Task: estimate the HSE06 result for La$_5$P$_4$As(100) surface in #71 (8.5 Å film).
Answer: calculated energy gap 0.65 eV

Q: What does LDA give for RhZnSn in #216?
A: The mean density of states in a window of roughly ±0.2 eV centred on E$_F$ is 0.508 states/eV per atom and the mean Fermi velocity ⟨v$_F$⟩ is 8.249 10⁵ m/s.

Q: What does r2SCAN give for ScZr$_2$Zn$_6$ in #191?
A: The mean density of states in a window of roughly ±0.2 eV centred on E$_F$ is 0.631 states/eV per atom.

Task: estimate the LDA result for KLaHfZrO$_6$ in #8 (remark: doubtful: it includes the strain energy of another functional's geometry).
Answer: formation energy from the elements -3.39 eV per atom

Task: estimate the r2SCAN result for Fe-site Zn (ZnFe) (next to 12 Ni) in MnFe$_3$Ni$_8$ in #5 (1 in 12).
Answer: mean density of states in a window of roughly ±0.4 eV centred on E$_F$ 0.665 states/eV per atom, degree of spin polarisation around E$_F$ -55.95 %, total magnetic moment per cell 68.59 μB and highest spin magnetic moment among all atomic sites 3.624 μB

Task: estimate the PBEsol result for C-site N (NC) (5-fold site) in CsNaC$_2$ in #57 (1 in 16) (remark: doubtful: the cell isn't fully relaxed).
Answer: ΔE$_{sub}$ -0.92 eV

Task: estimate the SOGGA result for NaAl$_{11}$N$_{12}$ in #1 (middle pair) (remark: doubtful: the cells may be in different spin or electronic states, so their differences needn't come from the stated change).
Answer: total magnetic moment per cell 0.002 μB and highest spin magnetic moment among all atomic sites 0.000 μB

Task: estimate the BEEF-vdW result for ScFeIrRh(110) surface in #216 (6.5 Å film).
Answer: magnetic moment 0.98 Bohr magnetons per atom

Q: What does r2SCAN give for Ge-site As (AsGe) (site 2 of 6) in Ge$_6$Si$_5$C in #6 (1 in 12)?
A: The ΔE$_{sub}$ is 0.12 eV.

Task: estimate the r2SCAN result for As-site Co (CoAs) (8-fold site) in NbAs$_2$ in #12 (1 in 24).
Answer: ΔE$_{sub}$ 3.07 eV

Task: estimate the HSE06 result for a neutral interstitial O atom (O$_{\mathrm{i}}$) in Pt$_3$Ni$_5$ in #65 (32-atom cell).
Answer: highest spin magnetic moment among all atomic sites 1.340 μB

Task: estimate the HSE06 result for neutral Mo on the Ru site (MoRu) (next to 3 Mo, 8 Ru and 1 W) in WMo$_3$Ru$_{12}$ in #187 (48-atom cell).
Answer: mean density of states in a window of roughly ±0.4 eV centred on E$_F$ 0.775 states/eV per atom

Q: What does PBEsol give for NiAu$_2$CuSn$_2$(100) surface in #71 (7.9 Å film) (remark: doubtful)?
A: The mean density of states in a window of roughly ±0.2 eV centred on E$_F$ is 0.383 states/eV per atom.

Q: What does PBEsol give for BaPdInSn$_2$ in #107?
A: The cell volume per atom is 26.4 Å³/atom.

Task: estimate the r²SCAN+SOC result for neutral Zn on the Pt site (ZnPt) in PtCu$_3$Zn$_4$ in #51 (32-atom cell).
Answer: mean density of states in a window of roughly ±0.4 eV centred on E$_F$ 0.272 states/eV per atom

Task: estimate the PBEsol result for Ti-site Sc (ScTi) in TiWCo$_4$ in #187 (1 in 6).
Answer: ΔE$_{sub}$ 0.25 eV

Task: estimate the r2SCAN result for PtGaSi in #129.
Answer: cell length a 4.126 Å, cell length c 5.861 Å, crystallographic density D$_x$ 9.746 g/cm^3, mean nearest-neighbour distance 2.504 Å and shortest interatomic contact 2.445 Å

Task: estimate the HSE06 result for VSiSb(100) surface in #129 (3.5 Å film).
Answer: calculated energy gap 0.32 eV

Task: estimate the HSE06 result for Hf$_4$ZnInC$_2$ in #187.
Answer: mean density of states in a window of roughly ±0.4 eV centred on E$_F$ 0.361 states/eV per atom

Task: estimate the PBEsol result for Sc2S3 in C2/c.
Answer: formation energy from the elements -1.97 eV per atom
Experiment gives Sc2S3 (Fddd) a formation enthalpy of -1171.5 kJ/mol, or -2.4284 eV/atom (298 K).

Q: What does rev-vdW-DF2 give for Pt$_2$PdZn$_4$ in #139?
A: The mean density of states in a window of roughly ±0.4 eV centred on E$_F$ is 0.288 states/eV per atom.

Task: estimate the r²SCAN+rVV10 result for RbLiCl$_2$(100) surface in #129 (4.7 Å film).
Answer: calculated energy gap 5.77 eV

Task: estimate the r²SCAN+D3(BJ) result for Se-site As (AsSe) in ZrSn$_2$S$_4$Se$_2$ in #12 (1 in 12) (remark: doubtful: a label or description may not fit the structure that was computed).
Answer: average distance from the dopant site to its 3 nearest neighbors 2.621 Å

Task: estimate the PBEsol result for neutral Ge on the S site (GeS) (site 1 of 2) in La$_4$GeAsS$_2$ in #10 (32-atom cell, from the pure elements).
Answer: energy of formation 3.25 eV

Q: What does MACE-MPA-0 (machine-learned potential) give for RuRhFe$_2$P$_4$ in #6?
A: The bulk modulus B is 189 GPa.

Task: estimate the TM result for N-site B (BN) (next to 3 Mo and 3 Zr) in ZrMoN$_2$ in #62 (1 in 16).
Answer: mean density of states in a window of roughly ±0.4 eV centred on E$_F$ 0.264 states/eV per atom

Q: What does HSE06 give for Co$_2$Pt$_2$Ni$_5$(100) surface in #12 (10.2 Å film)?
A: The magnetic moment is 1.03 Bohr magnetons per atom.

Q: What does PBEsol give for Fe$_4$CoPdNi$_2$(100) surface in #107 (5.4 Å film)?
A: The surface energy is 2.60 J m⁻².

Task: estimate the PBEsol result for Ir-site Au (AuIr) (site 1 of 2) in Ti$_6$Ir$_7$Al$_{16}$ in #225 (1 in 7).
Answer: mean density of states in a window of roughly ±0.4 eV centred on E$_F$ 0.422 states/eV per atom

Task: estimate the N12 result for MgLaIrSi$_2$ in #119.
Answer: bulk modulus B 135 GPa

Task: estimate the r2SCAN result for Cs3KAu4 in Im-3m.
Answer: formation energy from the elements -0.34 eV per atom

Task: estimate the PBEsol result for the point defect I_Se in Pb3SSeTe in #11 (1 in 4).
Answer: calculated max. energy gap near E$_F$ 0.710 eV and calculated energy separation between the highest filled and lowest empty states 0.000 eV